r2SCAN+rVV10 gives Zr on Al's site in GaAlSb2 (P-4m2) (an ordered alloy) a distance between Zr and its nearest neighbor Sb in the +1 charge state of 2.81 angstrom, a magnitude of the Zr displacement from its lattice site for defect charge +1 of 0.04 angstrom, a distance between Zr and its nearest neighbor Sb in the 0 charge state of 2.81 angstrom and a magnitude of the Zr displacement from its lattice site for defect charge 0 of 0.06 angstrom.